an antiparallel bilayer of MgCl2 on PtS2 with its upper layer shifted 5/12 of the cell's long diagonal from AbC CbA stacking, sites lettered from the bottom, anions in capitals, strained to a common lattice, AbC AcB is at 1/3; r²SCAN+rVV10 (remark: not checked against measurements); ΔE vs. AbC AcB stacking: 6.95 meV per unit cell; interlayer separation measured between the facing planes of atoms: 3.182 Å; potential step ΔV (upper minus lower vacuum): 159.2 mV
AbC BaC-stacked HfSSe on SnS2, with HfSSe ordered S-Hf-Se from the bottom, sites lettered from the bottom, anions in capitals, strained to a common lattice; rev-vdW-DF2 (remark: not checked against measurements; sensitive to the choice of valence shells); ΔE vs. AbC AcB stacking: -12.95 meV per unit cell; interlayer separation measured between the facing planes of atoms: 2.957 Å
bilayer of BiTeBr (Te-Bi-Br from the bottom) in AbC CbA stacking, sites lettered from the bottom, anions in capitals; DFT-LDA (remark: not checked against measurements); ΔE vs. AbC AcB stacking: 78.73 meV per unit cell; interlayer separation measured between the facing planes of atoms: 3.722 Å; potential step ΔV (upper minus lower vacuum): -1330.6 mV
antiparallel bilayer of CdI2-type ZnBr2 on PtSe2 with its upper layer shifted 5/12 of the cell's long diagonal from AbC CbA stacking, sites lettered from the bottom, anions in capitals, strained to a common lattice, AbC AcB is at 1/3; r²SCAN+rVV10 (remark: not checked against measurements); ΔE vs. AbC AcB stacking: 6.76 meV per unit cell; interlayer separation measured between the facing planes of atoms: 3.308 Å; potential step ΔV (upper minus lower vacuum): 188.8 mV
a bilayer of HfSSe (S-Hf-Se from the bottom) on ZrS2 with its upper layer shifted 7/12 of the cell's long diagonal from AbC CbA stacking, sites lettered from the bottom, anions in capitals, strained to a common lattice, AbC AcB is at 1/3; r²SCAN+rVV10 (remark: not checked against measurements); ΔE vs. AbC AcB stacking: 7.71 meV per unit cell; interlayer separation measured between the facing planes of atoms: 3.126 Å; potential step ΔV (upper minus lower vacuum): -44.3 mV
an antiparallel bilayer of CdI2-type ZnBr2 on SnS2 midway between AbC AcB and AbC BaC stacking, sites lettered from the bottom, anions in capitals, strained to a common lattice; DFT-LDA (remark: not checked against measurements); ΔE vs. AbC AcB stacking: 14.58 meV per unit cell; interlayer separation measured between the facing planes of atoms: 3.142 Å; potential step ΔV (upper minus lower vacuum): 126.5 mV
vertically stacked bilayer of PtSSe over ZrS2 (PtSSe ordered Se-Pt-S from below) in AbC CbA stacking, sites lettered from the bottom, anions in capitals, strained to a common lattice; optB86b-vdW (remark: not checked against measurements; sensitive to the choice of valence shells); ΔE vs. AbC AcB stacking: 76.43 meV per unit cell; interlayer separation measured between the facing planes of atoms: 3.556 Å
antiparallel bilayer of MgBr2 on SnSe2 with AbC CbA stacking, sites lettered from the bottom, anions in capitals, strained to a common lattice; rev-vdW-DF2 (remark: not checked against measurements; sensitive to the choice of valence shells); ΔE vs. AbC AcB stacking: 59.84 meV per unit cell; interlayer separation measured between the facing planes of atoms: 3.826 Å